Calculated properties

c-BN, Br<sub>N</sub> center / r2SCAN / unpaired electrons (charge +2): 0.0 / unpaired electrons (charge +1): 1 / unpaired electrons (charge 0): 0.0 / unpaired electrons (charge -1): 1 / local moment on the Br atom (charge +1, in its PAW sphere): 0.02 μB / local moment on the Br atom (charge -1, in its PAW sphere): 0.04 μB
SiH3SiH2SiH2 adsorbed on Si-terminated C54-TiSi2(111) precovered with 1.7 C6H6 per nm², 1.82 nm² cell / rev-vdW-DF2 (remark: this method missed its lab check on clean surfaces; an adsorbed state may be short-lived; the clean surface's cell may differ in width) / change in adsorption energy from the clean surface (positive if weaker): -0.19 eV